Computed values

Compound; Space group; Functional; Calculated E_onset − Eg [eV]; Direct absorption edge (α = 10 μm⁻¹) [eV]; Linear absorption coefficient (direct transitions, 589 nm) [per μm]; Limiting efficiency of a 0.5-micrometre-thick solar cell based on the direct absorption spectrum [%]
CuC10N4H4S4Cl2; P-1, triclinic; r²SCAN+rVV10 shifted to the HSE06 gap; 0.04; 2.79; 0.00; 16.6
Hf3Pd4Sb4; I-42m; r²SCAN shifted to the HSE06 gap; 0.64; 1.68; 33; 14.4
FeAl2SnO6; P1, triclinic; r²SCAN+U shifted to the HSE06 gap; 1.52; 5.09; 0.074; 4.1
C12H16Cl3N8Ru; C2/c, monoclinic; r²SCAN+rVV10 shifted to the HSE06 gap; 0.32; 4.29; 0.33; 4.9
NaFeCmWO6; P2_1, monoclinic; r²SCAN+U shifted to the HSE06 gap; 0.10; 2.67; 0.00; 11.8
YTa3N6; P2_1/m, monoclinic; r²SCAN shifted to the HSE06 gap; 0.26; 2.34; 6.8; 26.6
LiPbYS3; C2/m, monoclinic; r²SCAN shifted to the HSE06 gap; 0.45; 3.50; 0.00; 6.9
CuAl2Se3I; Cm, monoclinic; r²SCAN+rVV10 shifted to the HSE06 gap; 0.45; 3.85; 0.00; 7.9
TlPbMn2Cl8; P-3, trigonal; r²SCAN+U+rVV10 shifted to the HSE06 gap; 0.12; 0.83; 7.6; 17.9
YBiCu2O2S2; P4mm, tetragonal; r²SCAN shifted to the HSE06 gap; 0.09; 2.90; 2.4; 23.3
Na3US4; P2/c; r²SCAN shifted to the HSE06 gap; 0.49; 3.33; 0.00; 4.5
SrMn2Sb2; P-3m1, trigonal; r²SCAN+rVV10 shifted to the HSE06 gap; 1.15; 2.27; 5.0; 7.1
AgIn5Se8; C2, monoclinic; r²SCAN+rVV10 shifted to the HSE06 gap; 0.17; 2.60; 2.9; 26.9
Rb2AcUS4; P2/m, monoclinic; r²SCAN+rVV10 shifted to the HSE06 gap; 0.00; 1.49; 6.9; 31.0
TlHgInF2; P2_1/m, monoclinic; r²SCAN+rVV10 shifted to the HSE06 gap; 0.68; 1.76; 18; 0.6
ordered Rb0.5K0.5SnSb; P3m1, trigonal; r²SCAN+rVV10 shifted to the HSE06 gap; 0.46; 1.97; 21; 18.5